DFT results

Compound & System & Theory & Remark & BDE at 0 K [eV] \\
\hline
reaction XeF(g) → Xe(g) + F(g) & - & PBE0-D3(BJ)//ωB97X-D3(BJ) & not checked against measurements & 0.38 \\
gas-phase dissociation tBu-dad → (CH3)3CNCH + (CH3)3CNCH & parent molecule: 1,4-di-tert-butyl-1,4-diazabutadiene & r2SCAN-D4//ωB97X-D3(BJ) & not checked against measurements & 3.60 \\
gas-phase bond fission of AlCl$_2$ yielding AlCl + Cl & - & r2SCAN-D4//ωB97X-D3(BJ) & not checked against measurements & 3.33 \\
gas-phase dissociation BCl2(Me-amd) → BCl(Me-amd) + Cl & Me-amd: N,N'-dimethylacetamidinato & B2GP-PLYP-D3(BJ)//ωB97X-D3(BJ) & not checked against measurements & 4.42 \\
loss of one W atom from W(OH) to give OH in the gas phase & - & B2GP-PLYP-D3(BJ)//ωB97X-D3(BJ) & not checked against measurements; includes a large, rough spin-orbit shift; a ground state's spin is unsure & 4.64 \\
gas-phase dissociation Hf(NHMe)(OMe)3 → Hf(NHMe)(OMe)2 + OCH3 & - & r2SCAN-D4//ωB97X-D3(BJ) & not checked against measurements & 4.85 \\
the gas-phase dissociation CoCl(OH) → Co(OH) + Cl & - & ωB97M-V//ωB97X-D3(BJ) & not checked against measurements; spin-contaminated & 4.44 \\
gas-phase bond fission of GaF$_2$I yielding GaF$_2$ + I & - & B2GP-PLYP-D3(BJ)//ωB97X-D3(BJ) & not checked against measurements & 2.96 \\